Vacancy-mediated silicon diffusion in AlRu (No. 221) (Si_Ru + V_Ru start, lowest-energy pair with Si on the Al site, rich limits from the elemental phases or spontaneous vacancy formation, competing phases ignored) was studied in optB86b-vdW on r2SCAN geometries (remark: the same calculation in r2SCAN missed its lab check; diffusion in real samples may be far faster), where its E_a for diffusion, equilibrium c_v, Ru-rich equals 2.63 eV and its E_a for diffusion, equilibrium c_v, Al-rich equals 1.37 eV. Within PBEsol ΔSCF on r2SCAN+rVV10 geometries, a C atom (bonded to H and 2 C; one of 2 alike) of intact adsorbed InCp on clean Cu(111) (adsorption density 1.14 nm⁻²) (remark: not checked against measurements) is found to have a core-level C 1s binding-energy shift (relative to C bonded to H, 2 C and In in gaseous InCp, after adding the adsorbate-free surface's work function) of -0.70 eV. Within r2SCAN on HSE06 geometries, Ca on Al's site in α-Al2O3 (R-3c) (charge +1, spin 1, about C1 symmetry, nucleus: O with 3 Al at 1.87 to 1.96 Å, 1 O at 2.13 Å and 1 Ca at 2.16 Å, 2.13 Å from the atom with the most spin) (remark: in a test radical the isotropic part was over 25% off the all-electron value) is found to have a ¹⁷O isotropic hyperfine coupling constant of -41.1 MHz and a ¹⁷O anisotropic HFCC A_aniso (A∥ = A_iso + 2A_aniso) of -36.0 MHz. Within HISS, the oxygen-vacancy–nitrogen complex near the interface of m-HfO2(001) grown on a-SiO2 (0.6 Å into the a-SiO2 from interface 1) (remark: one site in one model; not checked against measurements) is found to have a nitrogen binding energy (positive when bound, relative to the free atom) for a charge-conserving reaction at q = 0 of 4.75 eV, a nitrogen binding energy (positive when bound, relative to the free atom) for a charge-conserving reaction at q = -1 of 7.90 eV and a binding energy (positive if bound) relative to a free N atom (Fermi level at the CBM of monoclinic HfO2) of 7.90 eV. Within r2SCAN+rVV10, the Wulff shape of tetragonal (P42/nmc) HfO2 (indexed on the primitive cell, with water at a chemical potential of -1.5 eV from a free molecule's energy at 0 K, built from the faces (001), (100), (101), (110), (112)) (remark: not checked against measurements) is found to have a (112) facet share of the total surface area of 25 %. Within DFT (r2SCAN), a free-standing (001) slab, 1.14 nm thick, of TaP (No. 109) (8 atomic planes, different top and bottom terminations (top: Ta), ordered array of 9 H adatoms per nm² on the upper surface, at 300 K, current flow in the better-conducting in-plane ⟨100⟩ direction) (remark: not checked against measurements) is found to have a Sharvin conductance per unit width with E_F shifted by -0.2 eV of 8.65 G₀/nm, a Sharvin conductance per unit width with E_F shifted by -0.1 eV of 7.88 G₀/nm, a Sharvin conductance per unit width with E_F shifted by +0.1 eV of 5.89 G₀/nm and a Sharvin conductance per unit width with E_F shifted by +0.2 eV of 5.08 G₀/nm. Within hybrid DFT (HSE06), hafnium-site iron (Fe_{Hf}) in ordered Hf0.5Zr0.5O2 (No. 7) (polar orthorhombic phase, Hf and Zr in alternate (001) planes, charge +1, spin 5/2, about C1 symmetry, nucleus: O with 1 Fe at 1.88 Å, 1 Hf at 2.11 Å and 1 Zr at 2.23 Å, 1.88 Å from the atom with the most spin) (remark: a lower, rearranged state exists) is found to have a spin-up minus spin-down p occupation in the atom's PAW sphere of 0.039 electrons. Within DFT (r2SCAN), a periodically ordered alloy containing 1 S_W per 16 W lattice sites in W (No. 229) (charge-neutral W15S cell with P4mm symmetry) is found to have a mean lattice parameter ⟨a⟩ (host-cell basis) of 3.167 angstrom, a mean b-axis length of the host's cell of 3.164 angstrom and a mean c lattice constant per host cell of 3.164 angstrom. Randomly distributed substitutional Cl on Al sites in ScAl3 (No. 221) (12.0 defects per 100 lattice sites, i.e. 16% of the Al sublattice) was studied in LDA on PBEsol geometries (remark: many defects may have changed form on relaxing), where its density of states at the Fermi level equals 0.44 states/(eV atom). Within TASK, interstitial H near the interface of amorphous SiO2 on β-Ga2O3(-201) (5.2 Å into the β-Ga2O3 from interface 1, bonded to 1 O at charge +1, bonded to 1 Ga at charge -1) (remark: one site in one model; the H stays a proton, with its electrons on the stack's own atoms; its depth differs with its charge; the same calculation in HSE06 missed its lab check) is found to have a U_eff = E(q+1) + E(q−1) − 2E(q) at q = 0 of -2.18 eV. Within r2SCAN+rVV10 on r2SCAN geometries, one additional La atom in normal-density a-SiO2 (bond-switching model) (q = +3, E_F = E_g/2 above the VBM, average of the lowest-energy sites of all cells) (remark: not checked against measurements; the glass is a bond-switching model) is found to have a heat of solution relative to bulk La of -0.09 eV and a dissolution energy with respect to a free La atom of -4.30 eV. Within LAK on r2SCAN geometries, heavily La-doped ZnO (P6₃mc) at a doping level of 5.9×10²⁰ cm⁻³ (1.39% of Zn replaced) (neutral dopants in a periodic supercell, undoped r2SCAN lattice parameters, without SOC) (remark: the same calculation in HSE06 missed its lab check) is found to have a calculated electron-induced band gap change in the pristine host (jellium model, equal carrier density) of -0.004 eV, an absorption-edge upshift ΔE (undoped host + jellium, same electron concentration n) of 0.920 eV, an electron optical mass in the jellium-doped pure host at equal carrier density of 0.398 m_e and an unscreened plasma frequency of the undoped host with the same number of electrons in a jellium background of 1.43 eV. the reaction Rh(Cp)* → Rh(cyclo[CCHCHCHCH])* + H* on Rh(100) was studied in harmonic transition-state theory on r2SCAN+rVV10//rev-vdW-DF2 (remark: the same calculation in rev-vdW-DF2 missed its lab check on barriers; an adsorbate's ring lies on the surface, and has nearly left its metal), where its log10 of the reverse rate coefficient in s⁻¹ per surface site at 300 °C, for unit coverages of the reacting species equals 3.9. Within harmonic transition-state theory on rev-vdW-DF2, the SiH3Cl* → SiH2Cl* + H* reaction on dmap-precovered (1.9 dmap/nm²) NiSi(111) with Ni/Si termination (1.54 nm² cell, dmap: 1-dimethylamino-2-propoxide) (remark: this method missed its lab check on clean surfaces' barriers; the layer rearranges into a lower form than its reference; the layer has a lower arrangement that the search missed) is found to have a log10 of the reverse rate coefficient in s⁻¹ per surface site at 300 °C, for unit coverages of the reacting species of 3.6. Within harmonic transition-state theory on rev-vdW-DF2, the reaction Ir(CH2CHCHCH2)(Cp)* + O* → Ir(CH2CHCHCH2)* + cyclo[CH(O)CHCHCHCH]* on Ir(111) precovered with 7.4 O per nm² (slab area 1.61 × 10⁻¹⁴ cm² per cell) (remark: this method missed its lab check on clean surfaces' barriers; the barrier may be too high, as the path starts above the reactants' lowest state; the path may rise further; only an estimate, as no saddle converged; may be too fast, as any rise to the separated fragments isn't counted) is found to have a log10 of the forward reaction rate per site in s⁻¹ at unit coverages and 200 °C of -12.5, a log10 of the forward reaction rate per site in s⁻¹ at unit coverages and 300 °C of -8.2 and a log10 of the forward reaction rate per site in s⁻¹ at unit coverages and 400 °C of -5.1. Within DFT (r2SCAN), interstitial He in WC (P-6m2) (most stable site, He next to 3 W and 6 C, He taken from He gas) (remark: not checked against measurements) is found to have an energy of solution ΔE_sol (ZPE not included) of 5.34 eV and a dissolution energy including zero-point vibrational energy of 5.47 eV. Na/Al(100) (single adatom) was studied in r2SCAN+rVV10, where its nearest Al neighbor distance in the transition-state geometry of the most favorable hop equals 2.99 angstrom, its height above the topmost atom of the clean surface at the saddle point of the lowest-barrier hop equals 2.51 angstrom and its magnitude of the Hirshfeld atomic spin population N↑ − N↓ of the adatom at the easiest hop's saddle point equals 0.00 Bohr magnetons. The complex formed by indium-site magnesium and a phosphorus antisite on the indium site (Mg_{In}–P_{In}) in zinc-blende InP (energetically preferred configuration in each charge state) was studied in hybrid DFT (HSE06), where its minimum principal component of the elastic dipole tensor, charge state +1, Fermi level at the valence band maximum (positive for expansion) equals -8.3 eV, its P_2 (principal elastic dipole components ordered P_1 ≤ P_2 ≤ P_3, positive = expansive), q = +1, E_F = E_VBM equals -7.9 eV and its largest eigenvalue of the defect force-dipole tensor at charge +1, with the Fermi level at the valence band edge (positive when the defect expands the lattice) equals -7.1 eV. Within DFT (r2SCAN), a Zn atom (neighbours O at 1.92, 1.98, 2.02 and 2.06 Å; nearest metal Zn at 2.70 Å; 7.05 Å from the defect) at an O vacancy holding one H (charge 0; as H on metal; the missing O was bonded to 2 Ga and 1 Zn; nearest metals Ga at 1.9 Å, Ga at 2.1 Å, Zn at 2.5 Å, Zn at 2.8 Å and Zn at 2.8 Å) in amorphous GaZnO_x (Ga/Zn = 1/5) (remark: not checked against measurements; a learned potential made the glass; it may ionize in a larger cell; the isotropic part lacks core polarization; this form is never the stable one in HSE06) is found to have a ⁶⁷Zn isotropic hyperfine parameter A_iso of 11.2 MHz, a smallest-magnitude principal value of the ⁶⁷Zn hyperfine tensor of 11.0 MHz, a principal value of A(⁶⁷Zn) with the second-largest magnitude of 11.1 MHz and a largest-magnitude principal component of the zinc-67 hyperfine interaction of 11.5 MHz. Within r2SCAN with a full core hole, an O atom (neighbours Ga at 1.85 Å (which has 4 O), Zn at 2.07 Å (5 O), In at 2.12 Å (4 O); 3.01 Å from the defect) at an O vacancy (charge 0; the missing O was bonded to 3 In and 1 Ga; nearest metals Ga at 1.7 Å, In at 1.9 Å, In at 2.4 Å, In at 2.9 Å and In at 3.5 Å) in amorphous 10:1:1 indium-gallium-zinc oxide (remark: such values missed their lab check; a learned potential made the glass) is found to have an O K-edge absorption onset shift relative to the same atom without the defect of -0.33 eV and a shift in the center of gravity of the O K-edge absorption relative to the same atom without the defect of 0.04 eV. Within DD-RSH-CAM + a hydrogenic model with r2SCAN's band mass, Be on Al's site in Ga3AlP4 (P-43m) (an ordered alloy) (remark: this method missed its lab check) is found to have a transition level ε(-/0) measured from the VBM of 0.08 eV and a transition level ε(-/0) measured down from the CBM of 2.30 eV. Within DFT-PBEsol, Ca and Si co-doped wurtzite AlN (16.7% and 16.7% of cation sites, respectively) ((0001) film with ε_xx = ε_yy = +3% in the film plane, one Al32Ca8Si8N48 SQS supercell, all dipoles reversed together via the layered hexagonal structure) (remark: not checked against measurements) is found to have a barrier height for polarization switching of 264.0 meV per formula unit, an energy difference between the reversed and initial states at fixed dopant positions of -4.6 meV per formula unit and a spontaneous polarization P_s (half the switched charge along c) of 113.0 μC/cm2. Within r2SCAN with a full core hole, an O atom (neighbours In at 2.17 Å (which has 5 O), In at 2.18 Å (6 O), In at 2.18 Å (5 O), In at 2.29 Å (6 O)) in amorphous InGaO_x (In/Ga = 2/1) (quenched sample no. 7, free of defects, convolved with a 1 eV broadening function, energies calibrated on the observed peak of ZnO) (remark: such values missed their lab check; a learned potential made the glass) is found to have an E_onset (O K-edge, σ = 0.25 Mb) of 531.77 eV, an O K-edge absorption centroid position in the 528–548 eV window of 538.00 eV, a photon energy of the 1st of 2 absorption maxima at the oxygen K edge of 533.5 eV and a hν at the 2nd of 2 O K-edge absorption maxima of 537.5 eV. An O atom (bonded to 2 In and 2 Zn; 3.52 Å from the defect) at an O vacancy with one H 4.4 Å away (charge -1; as H on metal; the missing O was bonded to 3 In; the metals nearest to the vacant site are In at 1.5 Å, In at 2.2 Å, Ga at 2.5 Å, In at 2.7 Å and In at 3.5 Å) in amorphous In-Ga-Zn oxide (In:Ga:Zn = 3:1:2) was studied in HSE06 on r2SCAN geometries (remark: such values missed their lab check; a learned potential made the glass; it may ionize in a larger cell; metals trap two of the electrons, and in HSE06 such forms are almost never as stable as charge +1; includes a lasting rearrangement of the glass), where its ¹⁷O quadrupole coupling constant (C_Q) equals 2.79 MHz.